DFT results

| Compound | Symmetry | System | Method | net magnetic moment μ [μ_B/atom] |
|---|---|---|---|---|
| CoCu2In | P4/mmm | on the lattice of PdCu2In | DFT-r2SCAN | 0.46 |